Calculated properties

compound	symmetry	method	formation energy [eV/atom]
Cs2K2CdAs2	R-3m	mBEEF	-0.53